DFT results

crystal; space group; system; functional; CRTA Seebeck coefficient α at an n-type doping level of 10²¹ cm⁻³ and 600 K [μV K⁻¹]; electron conductivity effective mass at n = 10²¹ cm⁻³ and 600 K [m₀]; Nv*K* at 600 K for an electron density of 10²¹ cm⁻³; maximum n-type power factor at 600 K (τ = 10 fs) [μW/(cm K²)]; maximum n-type power factor along the best axis at 600 K (τ = 10 fs) [μW/(cm K²)]; n-type power factor anisotropy at 600 K (best-axis peak over worst-axis value at the same doping)
BaCeAs2; R-3m; temperature: 600, bands: hse06, doping: 21; Boltzmann transport at a constant relaxation time (r²SCAN's bands fitted to HSE06's, with spin-orbit coupling); -214; 5.30; 1.0; 24.4; 33.4; 5.1